We ran PET-OMat-S (machine-learned potential) on zinc-blende HfC and found that its bulk modulus is 153 GPa. As measured, HfC (B1 NaCl, Fm-3m) has a bulk modulus of 242 GPa (298 K).